Computed values

diamond cubic Si [Fd-3m], interstitial Tc, charge 0, spin 1/2, about D2d symmetry, nucleus: Si with 4 Si at 2.35 to 2.39 Å and 1 Tc at 2.74 Å, 2.74 Å from the atom with the most spin, mean of 4 alike by DFT-HSE06 (remark: sensitive to the k-mesh; the isotropic part lacks core polarization) -> ²⁹Si Fermi contact term 14.6 MHz, A_dip(²⁹Si) (A∥ = A_iso + 2A_dip) -0.80 MHz
4H-SiC [P6₃mc], (Oᵢ–Oᵢ) defect complex, 4H polytype, charge +1, spin 1/2, about Cs symmetry, nucleus: Si with 4 C at 1.81 to 1.89 Å, 1.81 Å from the atom with the most spin, mean of 2 alike by DD-PBE0 on HSE06 geometries (remark: this charge is never the stable one; the isotropic part lacks core polarization) -> ²⁹Si Fermi contact term 22.2 MHz, A_dip(²⁹Si) (A∥ = A_iso + 2A_dip) 0.93 MHz